PET-OMat-S (machine-learned potential) run on AlGa₃P₄ (P4̄m2, no. 115), Si-on-P substitution (next to 4 Ga), on 1 of 16 sublattice sites finished: substitutional energy = 1.57 eV